When a H interstitial defect next to a H interstitial defect in m-HfO₂ (defect charge 0, C1 point symmetry) is calculated with HSE06 at r2SCAN's lattice, the bond length H-H (at the defect) is 0.745 Å. We ran RPBE on a single Ta adatom on Ru(0001) (unreacted with the surface) (remark: the same calculation in r2SCAN+rVV10 missed its lab check) and found that its binding energy against the free atom (positive if bound) is 7.21 eV.